Computed values

At the r2SCAN shifted to the HSE06 gap level, YBi2O4Cl (P4/mmm) shows a real part of the refractive index at 589 nm with the electric field perpendicular to c of 2.32 and a n_c(589 nm) of 2.24.

According to r2SCAN shifted to the HSE06 gap, SrIrIO6 (P312) has a real part of the refractive index at 589 nm with the electric field perpendicular to c of 2.94 and a n_c(589 nm) of 1.98.